{"formula": "Au₄TiMg", "case": "film, in (010) orientation,, about 9 Å thick ({001} on the underlying tetragonal axes), with Hg for the outermost Au", "xc": "r²SCAN", "work function [eV]": 4.45}
{"formula": "(010)-oriented monoclinic Ga₂In₂STe₅ surface", "sg": "#8", "case": "4.2 Å film", "xc": "GGA-PBEsol", "electron affinity [eV]": 4.13}
{"formula": "triclinic Sn₂Hg₃Cs₂S₈", "sg": "#2", "case": "point defect Bi_Hg (3-fold site), 1 in 6", "xc": "GGA-PBEsol", "lattice constant a [Å]": 6.929, "lattice constant b [Å]": 7.780, "lattice constant c [Å]": 9.330, "mean distance from the doped site to its 3 nearest neighbours [Å]": 2.713, "change in volume per atom [%]": 0.728}
{"formula": "TiCoAl4", "sg": "Amm2", "case": "neutral Al-on-Co antisite, 36-atom cell", "xc": "optB88-vdW", "density of states within about 0.4 eV of the Fermi level [states/eV per atom]": 0.529}
{"formula": "PdAu3In2", "sg": "C2/m", "case": "(100) surface, 12.0 Å film", "xc": "HSE", "remark": "doubtful: it includes the strain energy of another functional's geometry", "surface energy [J/m²]": 0.98}
{"formula": "rhombohedral EuRh₃B", "sg": "R3̄m, rhombohedral", "case": "substitutional Sc on the Eu site, 1 in 7", "xc": "GGA-PBEsol", "lattice constant a [Å]": 5.890, "lattice constant c [Å]": 7.217, "mean distance from the doped site to its 12 nearest neighbours [Å]": 2.868, "change in volume per atom [%]": -1.007}
{"formula": "(112̄0)-oriented rhombohedral TlLi₂AsI₆ surface", "sg": "#148", "case": "10.8 Å film", "xc": "MS2", "computed band gap [eV]": 2.06}
{"formula": "rhombohedral GaCuNiSr", "sg": "#160", "case": "point defect Zn_Cu, 1 in 8", "xc": "HSE", "remark": "doubtful", "substitution energy [eV]": -0.19}
{"formula": "monoclinic Na₅HCl₃F", "sg": "#8", "xc": "GGA-PBEsol", "mean electron mass [electron masses]": 0.72}
{"formula": "rhombohedral InGeTe₃", "sg": "#148", "xc": "HSEsol", "computed smallest direct gap [eV]": 1.228}
{"formula": "tetragonal Zn₂AgMg", "sg": "#139", "case": "point defect Au_Zn, 1 in 16", "xc": "GGA-PBEsol", "density of states within about 0.4 eV of the Fermi level [states/eV per atom]": 0.270}
{"formula": "(010)-oriented triclinic Ga₃InPAs₃ surface", "sg": "#1", "case": "4.0 Å film", "xc": "LDA", "computed smallest direct gap [eV]": 1.770}